Computed values

| Crystal | Symmetry | Case | Functional | Remark | Highest zone-center phonon frequency [cm-1] |
|---|---|---|---|---|---|
| Sn2Si3C3 | Pm | - | PET-MAD-S 1.6 (machine-learned potential) | without LO-TO splitting | 1073 |
| In2AlGaAs2Sb2 | Pm | on the lattice of In2AlGaP2Sb2 | DFT (PBEsol) | without LO-TO splitting | 348 |